Relaxed structures from a DFT study of CH3CHOH adsorbed on Mo(110) precovered with 1.1 PhMe per nm²

They can include metastable forms and reference structures, such as a clean host or a free molecule. Learned potentials proposed many of the starting structures, and made any amorphous part.

A slab (C16H21Mo100O), relaxed in rev-vdW-DF2 with the first 50 atoms held:
138
Lattice="13.6343 0 0 -4.5448 12.8545 0 0 0 25" pbc="T T F"
Mo 0 0 6
Mo 2.727 0 6
Mo 5.454 0 6
Mo 8.181 0 6
Mo 10.907 0 6
Mo -0.909 2.571 6
Mo 1.818 2.571 6
Mo 4.545 2.571 6
Mo 7.272 2.571 6
Mo 9.998 2.571 6
Mo -1.818 5.142 6
Mo 0.909 5.142 6
Mo 3.636 5.142 6
Mo 6.363 5.142 6
Mo 9.089 5.142 6
Mo -2.727 7.713 6
Mo 0 7.713 6
Mo 2.727 7.713 6
Mo 5.454 7.713 6
Mo 8.181 7.713 6
Mo -3.636 10.284 6
Mo -0.909 10.284 6
Mo 1.818 10.284 6
Mo 4.545 10.284 6
Mo 7.272 10.284 6
Mo 0.909 1.286 8.226
Mo 3.636 1.286 8.226
Mo 6.363 1.286 8.226
Mo 9.089 1.286 8.226
Mo 11.816 1.286 8.226
Mo 0 3.856 8.226
Mo 2.727 3.856 8.226
Mo 5.454 3.856 8.226
Mo 8.181 3.856 8.226
Mo 10.907 3.856 8.226
Mo -0.909 6.427 8.226
Mo 1.818 6.427 8.226
Mo 4.545 6.427 8.226
Mo 7.272 6.427 8.226
Mo 9.999 6.427 8.226
Mo -1.818 8.998 8.226
Mo 0.909 8.998 8.226
Mo 3.636 8.998 8.226
Mo 6.363 8.998 8.226
Mo 9.089 8.998 8.226
Mo -2.727 11.569 8.226
Mo 0 11.569 8.226
Mo 2.727 11.569 8.226
Mo 5.454 11.569 8.226
Mo 8.181 11.569 8.226
Mo 5.465 0.005 10.444
Mo 10.005 2.571 10.437
Mo 6.358 5.145 10.44
Mo -0.013 7.718 10.448
Mo 10.905 7.697 10.448
Mo -0.903 10.274 10.433
Mo 2.73 0 10.463
Mo 13.622 0.006 10.457
Mo -0.901 2.57 10.464
Mo 1.82 2.579 10.457
Mo 4.533 2.563 10.451
Mo 7.265 2.574 10.468
Mo -1.814 5.144 10.457
Mo 0.91 5.146 10.453
Mo 3.645 5.129 10.45
Mo 9.085 5.142 10.469
Mo 2.727 7.712 10.477
Mo 5.474 7.712 10.451
Mo 8.187 7.721 10.453
Mo 1.803 10.294 10.451
Mo 4.54 10.28 10.452
Mo 7.268 10.282 10.471
Mo 9.988 10.281 10.47
Mo 3.635 12.85 10.453
Mo 6.367 12.847 10.465
Mo 3.638 1.304 12.569
Mo 6.365 1.271 12.57
Mo 9.084 1.272 12.6
Mo 11.755 1.263 12.617
Mo 8.249 3.802 12.613
Mo 10.92 3.84 12.611
Mo -0.016 3.869 12.576
Mo 2.714 3.886 12.598
Mo -0.897 6.422 12.599
Mo 1.798 6.415 12.569
Mo 10.012 6.419 12.575
Mo 3.637 9.009 12.569
Mo 6.349 9.01 12.591
Mo 9.085 8.981 12.56
Mo -2.748 11.599 12.564
Mo 2.736 11.556 12.601
Mo 5.411 11.561 12.584
Mo 0.953 1.275 12.652
Mo 5.456 3.868 12.669
Mo 7.26 6.414 12.67
Mo -1.798 8.991 12.664
Mo -0.005 11.557 12.686
Mo 8.179 11.602 12.736
Mo 4.534 6.443 12.767
Mo 0.927 8.984 12.769
C 12.699 0.339 14.521
C 7.06 4.627 14.612
C -1.579 10.872 14.588
H 8.452 10.957 14.709
O 0.356 1.034 14.819
C 4.602 4.848 14.828
C 6.044 6.875 14.837
C 0.855 10.616 14.849
H -2.45 11.516 14.845
H 11.878 1.01 14.886
C 5.764 4.003 14.854
H 7.944 3.997 14.868
C 7.224 6.056 14.853
C 4.697 6.307 14.942
C -0.626 8.605 14.902
C 0.709 9.17 14.947
C -1.782 9.444 14.853
C -0.282 11.503 14.872
H 0.145 1.964 15.067
H 3.654 4.411 15.17
H 6.145 7.912 15.182
H 1.814 11.029 15.191
H 3.548 0.647 15.328
H 5.709 3.016 15.317
H 8.14 6.429 15.316
H -0.744 7.575 15.255
H -2.715 9.104 15.307
C 8.118 11.892 15.291
H 1.499 8.599 15.436
H 5.298 0.401 15.602
H 2.672 6.651 15.622
H 3.711 8.104 15.633
H 7.109 11.669 15.661
C -0.236 12.777 15.678
C 3.694 7.017 15.82
H 8.836 11.921 16.128
H -0.441 12.573 16.747
H 3.92 6.847 16.891

A slab (C16H21Mo100O), relaxed in rev-vdW-DF2 with the first 50 atoms held:
138
Lattice="13.6343 0 0 -4.5448 12.8545 0 0 0 25" pbc="T T F"
Mo 0 0 6
Mo 2.727 0 6
Mo 5.454 0 6
Mo 8.181 0 6
Mo 10.907 0 6
Mo -0.909 2.571 6
Mo 1.818 2.571 6
Mo 4.545 2.571 6
Mo 7.272 2.571 6
Mo 9.998 2.571 6
Mo -1.818 5.142 6
Mo 0.909 5.142 6
Mo 3.636 5.142 6
Mo 6.363 5.142 6
Mo 9.089 5.142 6
Mo -2.727 7.713 6
Mo 0 7.713 6
Mo 2.727 7.713 6
Mo 5.454 7.713 6
Mo 8.181 7.713 6
Mo -3.636 10.284 6
Mo -0.909 10.284 6
Mo 1.818 10.284 6
Mo 4.545 10.284 6
Mo 7.272 10.284 6
Mo 0.909 1.286 8.226
Mo 3.636 1.286 8.226
Mo 6.363 1.286 8.226
Mo 9.089 1.286 8.226
Mo 11.816 1.286 8.226
Mo 0 3.856 8.226
Mo 2.727 3.856 8.226
Mo 5.454 3.856 8.226
Mo 8.181 3.856 8.226
Mo 10.907 3.856 8.226
Mo -0.909 6.427 8.226
Mo 1.818 6.427 8.226
Mo 4.545 6.427 8.226
Mo 7.272 6.427 8.226
Mo 9.999 6.427 8.226
Mo -1.818 8.998 8.226
Mo 0.909 8.998 8.226
Mo 3.636 8.998 8.226
Mo 6.363 8.998 8.226
Mo 9.089 8.998 8.226
Mo -2.727 11.569 8.226
Mo 0 11.569 8.226
Mo 2.727 11.569 8.226
Mo 5.454 11.569 8.226
Mo 8.181 11.569 8.226
Mo 5.475 0.002 10.447
Mo 4.538 2.562 10.446
Mo 6.372 5.137 10.439
Mo -0.904 10.278 10.44
Mo 9.087 12.851 10.441
Mo 10.911 -0.001 10.45
Mo -0.904 2.567 10.455
Mo 1.814 2.578 10.466
Mo 7.257 2.567 10.453
Mo 9.981 2.583 10.463
Mo -1.801 5.141 10.461
Mo 0.923 5.139 10.457
Mo 3.656 5.138 10.456
Mo 9.089 5.16 10.454
Mo -0.018 7.712 10.453
Mo 2.705 7.727 10.456
Mo 5.463 7.702 10.46
Mo 8.191 7.721 10.45
Mo 10.908 7.694 10.455
Mo -3.626 10.275 10.472
Mo 1.812 10.298 10.455
Mo 4.549 10.276 10.451
Mo 7.272 10.283 10.456
Mo -1.815 12.846 10.472
Mo 3.644 12.843 10.465
Mo 3.667 1.278 12.555
Mo 6.387 1.273 12.579
Mo 9.115 1.254 12.583
Mo 11.803 1.262 12.579
Mo 2.752 3.823 12.63
Mo 10.94 3.825 12.574
Mo -0.866 6.398 12.596
Mo 1.828 6.413 12.562
Mo 10.02 6.409 12.579
Mo 4.51 6.462 12.603
Mo 3.673 8.987 12.587
Mo 6.362 9.012 12.593
Mo 9.073 9.003 12.573
Mo 2.757 11.542 12.595
Mo -2.782 11.618 12.615
Mo 5.471 11.559 12.613
Mo 8.187 11.578 12.602
Mo 0.934 1.314 12.656
Mo -0.035 3.799 12.675
Mo 8.214 3.831 12.743
Mo 5.47 3.864 12.672
Mo 7.276 6.407 12.672
Mo -1.801 8.999 12.678
Mo 0.009 11.551 12.676
Mo 0.935 8.979 12.75
C 0.835 2.897 14.557
C 5.686 5.594 14.621
C -1.58 10.777 14.612
H 1.153 1.804 14.674
C 6.729 3.357 14.816
O 2.164 3.578 14.818
C 8.148 5.394 14.818
C -0.559 8.532 14.831
C 0.878 10.559 14.827
C 8.071 3.934 14.922
C 5.537 4.162 14.855
H 4.799 6.216 14.885
C 6.979 6.229 14.855
C 0.79 9.098 14.929
C -1.741 9.349 14.858
H -2.465 11.403 14.872
C -0.285 11.402 14.859
H 1.94 4.506 15.054
H 6.639 2.313 15.151
H 9.094 5.839 15.158
H -0.659 7.493 15.175
H 1.826 10.998 15.169
H 4.629 3.765 15.312
H 7.027 7.214 15.324
H -2.652 8.973 15.327
H -0.231 12.388 15.323
H 9.1 2.14 15.582
H 10.109 3.602 15.579
H 1.799 7.302 15.596
H 2.822 8.753 15.605
H 12.687 2.498 15.705
C -0.072 3.161 15.756
C 9.092 3.224 15.781
H -0.442 4.199 15.762
C 1.801 8.386 15.799
H 0.466 2.97 16.703
H 8.872 3.379 16.855
H 1.573 8.541 16.871

A slab (C16H21Mo100O), relaxed in rev-vdW-DF2 with the first 50 atoms held:
138
Lattice="13.6343 0 0 -4.5448 12.8545 0 0 0 25" pbc="T T F"
Mo 0 0 6
Mo 2.727 0 6
Mo 5.454 0 6
Mo 8.181 0 6
Mo 10.907 0 6
Mo -0.909 2.571 6
Mo 1.818 2.571 6
Mo 4.545 2.571 6
Mo 7.272 2.571 6
Mo 9.998 2.571 6
Mo -1.818 5.142 6
Mo 0.909 5.142 6
Mo 3.636 5.142 6
Mo 6.363 5.142 6
Mo 9.089 5.142 6
Mo -2.727 7.713 6
Mo 0 7.713 6
Mo 2.727 7.713 6
Mo 5.454 7.713 6
Mo 8.181 7.713 6
Mo -3.636 10.284 6
Mo -0.909 10.284 6
Mo 1.818 10.284 6
Mo 4.545 10.284 6
Mo 7.272 10.284 6
Mo 0.909 1.286 8.226
Mo 3.636 1.286 8.226
Mo 6.363 1.286 8.226
Mo 9.089 1.286 8.226
Mo 11.816 1.286 8.226
Mo 0 3.856 8.226
Mo 2.727 3.856 8.226
Mo 5.454 3.856 8.226
Mo 8.181 3.856 8.226
Mo 10.907 3.856 8.226
Mo -0.909 6.427 8.226
Mo 1.818 6.427 8.226
Mo 4.545 6.427 8.226
Mo 7.272 6.427 8.226
Mo 9.999 6.427 8.226
Mo -1.818 8.998 8.226
Mo 0.909 8.998 8.226
Mo 3.636 8.998 8.226
Mo 6.363 8.998 8.226
Mo 9.089 8.998 8.226
Mo -2.727 11.569 8.226
Mo 0 11.569 8.226
Mo 2.727 11.569 8.226
Mo 5.454 11.569 8.226
Mo 8.181 11.569 8.226
Mo 5.458 0.001 10.449
Mo 1.814 2.582 10.45
Mo 10.003 2.572 10.436
Mo 0.913 5.143 10.445
Mo 6.357 5.145 10.44
Mo -0.908 10.283 10.436
Mo 4.543 10.279 10.444
Mo 2.734 0.003 10.464
Mo 8.179 -0.001 10.451
Mo -0.9 2.566 10.46
Mo 4.53 2.566 10.454
Mo 7.261 2.575 10.467
Mo -1.816 5.143 10.452
Mo 3.641 5.131 10.453
Mo 9.084 5.148 10.47
Mo -0.013 7.72 10.454
Mo 2.735 7.707 10.46
Mo 5.472 7.715 10.456
Mo 8.182 7.722 10.455
Mo 10.907 7.708 10.453
Mo 1.805 10.29 10.451
Mo 7.261 10.285 10.464
Mo 9.992 10.276 10.475
Mo -4.542 12.849 10.47
Mo 6.372 12.848 10.461
Mo 9.049 8.975 12.545
Mo 0.949 1.282 12.647
Mo 3.629 1.324 12.55
Mo 6.369 1.28 12.579
Mo 9.085 1.284 12.597
Mo 11.748 1.277 12.613
Mo 8.243 3.811 12.618
Mo 10.911 3.834 12.607
Mo -0.016 3.866 12.581
Mo 2.708 3.888 12.598
Mo -0.902 6.385 12.57
Mo 1.785 6.423 12.572
Mo 10.012 6.412 12.575
Mo 0.918 8.99 12.65
Mo 3.619 9.024 12.573
Mo 6.345 9.014 12.591
Mo -2.726 11.552 12.628
Mo 2.76 11.578 12.572
Mo 5.41 11.563 12.584
Mo 5.451 3.872 12.672
Mo 7.252 6.413 12.676
Mo -1.815 8.978 12.724
Mo 0.017 11.584 12.709
Mo 8.16 11.605 12.733
Mo 4.524 6.449 12.756
C 12.689 0.341 14.5
C 7.042 4.655 14.617
C -2.329 10.362 14.743
H 8.252 10.946 14.721
O 0.364 0.996 14.814
H 11.889 1.058 14.835
C 4.581 4.869 14.819
C 6.012 6.899 14.826
C -0.28 8.982 14.769
C 0.537 10.19 14.79
C -1.513 11.579 14.754
C 5.747 4.028 14.854
H 7.928 4.031 14.881
C 7.197 6.085 14.858
C 4.665 6.329 14.93
C -1.721 9.056 14.933
C -0.085 11.482 14.928
H 0.178 1.92 15.1
H 0.184 8.06 15.135
H 1.566 10.103 15.148
H -3.346 10.444 15.131
H -1.986 12.501 15.105
H 3.633 4.426 15.158
H 6.109 7.94 15.167
H 5.694 3.043 15.323
H 8.105 6.463 15.333
C 8.025 11.914 15.295
H 0.456 12.289 15.419
H 2.632 6.67 15.598
H -2.036 7.026 15.618
H 10.133 8.035 15.611
H 3.656 8.125 15.605
H 7.006 11.777 15.682
C 3.651 7.039 15.8
C -2.416 8.043 15.808
H 8.753 11.904 16.123
H 3.873 6.877 16.873
H -2.261 8.278 16.878

A slab (C16H21Mo100O), relaxed in rev-vdW-DF2 with the first 50 atoms held:
138
Lattice="13.6343 0 0 -4.5448 12.8545 0 0 0 25" pbc="T T F"
Mo 0 0 6
Mo 2.727 0 6
Mo 5.454 0 6
Mo 8.181 0 6
Mo 10.907 0 6
Mo -0.909 2.571 6
Mo 1.818 2.571 6
Mo 4.545 2.571 6
Mo 7.272 2.571 6
Mo 9.998 2.571 6
Mo -1.818 5.142 6
Mo 0.909 5.142 6
Mo 3.636 5.142 6
Mo 6.363 5.142 6
Mo 9.089 5.142 6
Mo -2.727 7.713 6
Mo 0 7.713 6
Mo 2.727 7.713 6
Mo 5.454 7.713 6
Mo 8.181 7.713 6
Mo -3.636 10.284 6
Mo -0.909 10.284 6
Mo 1.818 10.284 6
Mo 4.545 10.284 6
Mo 7.272 10.284 6
Mo 0.909 1.286 8.226
Mo 3.636 1.286 8.226
Mo 6.363 1.286 8.226
Mo 9.089 1.286 8.226
Mo 11.816 1.286 8.226
Mo 0 3.856 8.226
Mo 2.727 3.856 8.226
Mo 5.454 3.856 8.226
Mo 8.181 3.856 8.226
Mo 10.907 3.856 8.226
Mo -0.909 6.427 8.226
Mo 1.818 6.427 8.226
Mo 4.545 6.427 8.226
Mo 7.272 6.427 8.226
Mo 9.999 6.427 8.226
Mo -1.818 8.998 8.226
Mo 0.909 8.998 8.226
Mo 3.636 8.998 8.226
Mo 6.363 8.998 8.226
Mo 9.089 8.998 8.226
Mo -2.727 11.569 8.226
Mo 0 11.569 8.226
Mo 2.727 11.569 8.226
Mo 5.454 11.569 8.226
Mo 8.181 11.569 8.226
Mo 4.553 2.565 10.439
Mo -2.722 7.707 10.44
Mo -0.886 10.283 10.444
Mo 4.549 10.284 10.448
Mo -1.824 12.842 10.447
Mo 8.163 0.012 10.464
Mo 13.632 0 10.466
Mo -0.896 2.566 10.457
Mo 1.835 2.564 10.458
Mo 7.27 2.589 10.454
Mo 10.008 2.573 10.455
Mo 3.643 5.13 10.458
Mo 6.372 5.149 10.45
Mo 9.091 5.122 10.457
Mo 11.796 5.143 10.453
Mo 0.887 5.155 10.456
Mo -0.006 7.725 10.454
Mo 2.73 7.705 10.452
Mo 5.455 7.716 10.457
Mo 8.19 7.7 10.468
Mo -3.636 10.28 10.475
Mo 1.826 10.271 10.466
Mo 7.275 10.287 10.455
Mo 6.374 12.848 10.456
Mo 0.896 12.851 10.453
Mo -2.692 11.56 12.549
Mo 0.948 1.252 12.632
Mo 9.115 1.259 12.582
Mo 11.757 1.26 12.623
Mo 0.014 3.845 12.559
Mo 8.199 3.842 12.58
Mo 10.947 3.828 12.603
Mo 2.69 3.89 12.605
Mo 1.855 6.417 12.588
Mo 4.545 6.442 12.594
Mo 7.246 6.426 12.571
Mo 0.939 8.972 12.595
Mo 3.653 8.992 12.612
Mo 6.366 9.008 12.597
Mo 9.033 9.006 12.589
Mo 2.755 11.537 12.587
Mo 5.436 11.546 12.584
Mo 0.027 11.558 12.58
Mo 3.65 1.29 12.671
Mo 6.401 1.263 12.746
Mo 5.453 3.832 12.674
Mo 10.016 6.425 12.689
Mo -1.804 8.982 12.67
Mo 8.2 11.605 12.736
Mo -0.881 6.409 12.752
C 12.722 0.358 14.515
C 3.867 3.02 14.622
C 10.206 8.151 14.615
H 8.52 10.989 14.705
C 4.909 0.78 14.81
O 0.361 1.085 14.818
C 6.328 2.818 14.819
C 11.269 5.927 14.828
C -0.965 7.981 14.83
H 11.887 1.014 14.884
C 6.252 1.357 14.921
C 3.719 1.588 14.854
H 2.981 3.642 14.885
C 5.16 3.654 14.857
C -1.027 6.519 14.929
C 10.072 6.723 14.87
C -2.143 8.803 14.851
H 9.305 8.753 14.87
H 0.116 2.028 14.976
H 0.273 12.591 15.144
H 7.275 3.262 15.159
H 11.188 4.885 15.166
H -0.028 8.436 15.18
H 2.812 1.192 15.314
H 5.21 4.639 15.324
H 9.168 6.328 15.336
H -2.106 9.786 15.324
C 8.17 11.915 15.29
H 8.287 1.017 15.588
H 0.012 4.741 15.6
H 1.011 6.209 15.607
H 2.728 12.415 15.584
H 7.168 11.673 15.67
C 7.268 0.645 15.785
C -0.005 5.826 15.801
H 8.895 11.957 16.118
H 7.043 0.798 16.858
H -0.235 5.979 16.874
